Simulation summary

* Ta5NbN6 (I4/mmm): r²SCAN+SOC (remark: doubtful: the cell and its end members may not have kept one structure) energy of mixing ΔE_mix (reference states: NbN and TaN, both in space group Pm-3m) -1.669 meV/atom